Computed values

Formula & Case & Theory & Remark & Initial-state contribution to the defect-induced As 3d binding-energy shift of an atom 3.8 Å from the defect's center [eV] & Initial-state contribution to the defect-induced As 3d binding-energy shift of an atom 3.9 Å from the defect's center [eV] & Initial-state contribution to the defect-induced Hf 4f binding-energy shift of an atom 3.9 Å from the defect's center [eV] & Initial-state contribution to the defect-induced Hf 4f binding-energy shift of an atom 4.0 Å from the defect's center [eV] & Initial-state contribution to the defect-induced As 3d binding-energy shift of an atom 4.0 Å from the defect's center [eV] & Initial-state contribution to the defect-induced O 1s binding-energy shift of an atom 4.1 Å from the defect's center [eV] \\
\hline
GaAs(110) with an overlayer of HfO$_2$ & As dangling bond (backed by three Ga) (charge -1; 0.7 Å into the GaAs from the interface; nearest its centre are As at 0.0 Å, Ga at 2.4 Å and Ga at 2.4 Å) in a stack & PBEsol on HSE06 geometries & atoms' shifts narrowly missed their lab check; one small model of the interface & -0.31 & -0.25 & -0.19 & -0.11 & -0.22 & -0.16 \\